Calculated properties

| compound | case | functional | remark | binding energy before reaction (negative if bound) [eV] | reaction energy ΔE, separated reactants → separated products [eV] | energy change from separated reactants to products still adsorbed on the surface [eV] | energy required to desorb the gaseous product [eV] |
|---|---|---|---|---|---|---|---|
| H/Si(110) | reaction SnH4(g) + H* → SnH3* + H2(g) (exchange with a surface group; the molecule's Sn atom gives one of its own H atoms to the leaving group, and takes the surface's) at a surface Si atom, 1.25 nm² supercell | ωB97M-V//r2SCAN+rVV10 with a CCSD(T) cluster correction | not checked against measurements | -0.22 | -0.45 | -0.50 | 0.05 |
| α-cristobalite SiO2(101) with 4.9 single silanols per nm² | reaction O-MoCl4* + BEt3 → O-MoEtCl3* + BEt2Cl (ligand swap with a co-reactant; following O-H* + MoCl5 → O-MoCl4* + HCl; the grafted Mo is bonded to one O of the surface), 1.63 nm² cell | HSE06-D3(BJ)//r2SCAN+rVV10 | not checked against measurements | -0.45 | -0.22 | -0.38 | 0.16 |